evGW0@r²SCAN gives In3Bi2SbS6 (space group Cm) a calculated energy band gap of 1.36 eV.